Simulation summary

We ran r²SCAN + Landauer transport on Ti at the Σ5 (210)[001] symmetric tilt grain boundary in fcc Cu (substituting for Cu, 1.17 solute atoms per nm²) (remark: this method missed its lab check on pure metals' clean boundaries; the solute changed the boundary's structure; may not be converged) and found that its increase in resistance-area product over the clean boundary is 0.16 fΩ m², its Sharvin-corrected specific resistance is 0.301 fΩ m², its electron reflection coefficient R (mean) is 25.9 % and its Landauer conductance divided by cross-sectional area is 0.8584 ×10¹⁵ S/m².